Calculated properties

With RPA@r2SCAN, we obtain for Fe4SiGe3 in Im-3m, cubic a formation energy of 0.02 eV atom⁻¹. Calculations on Mg4CdHgSe6 in P1 with DFT-PBEsol yield a formation energy of -0.93 eV atom⁻¹. With DFT-r2SCAN, we obtain for SrPd2InSi in P4/nmm a formation energy of -0.76 eV atom⁻¹. With DFT-PBEsol, we obtain for L12 AgCu3 in Pm-3m a formation energy of 0.08 eV atom⁻¹. With r2SCAN+SOC, we obtain for V2MoAl in P42/mmc a formation energy of -0.20 eV atom⁻¹. Calculations on Cs2SnHgBr6 in R-3, rhombohedral with DFT (LDA) (remark: doubtful: it includes the strain energy of another functional's geometry) yield a formation energy of -1.41 eV atom⁻¹. Calculations on Cs4ZnCd3As4 in I-42m, tetragonal with DFT-PBEsol yield a formation energy of -0.41 eV atom⁻¹. With PET-OMat-S (machine-learned potential), we obtain for Co3AgPd2Sb6 in R-3, rhombohedral a formation energy of -0.20 eV atom⁻¹. Calculations on Ba3WO6 in R-3, rhombohedral with DFT-r2SCAN yield a formation energy of -2.91 eV atom⁻¹. Calculations on W2Se3Te in Pm, monoclinic with SevenNet-l3i5 (machine-learned potential) (remark: doubtful: it includes the strain energy of another functional's geometry) yield a formation energy of -0.38 eV atom⁻¹. Calculations on La2WMoC3 in Cm, monoclinic with DFT-PBEsol yield a formation energy of -0.22 eV atom⁻¹. Calculations on La2RuSi in R3m with optB88-vdW (remark: doubtful: it includes the strain energy of another functional's geometry) yield a formation energy of -0.43 eV atom⁻¹.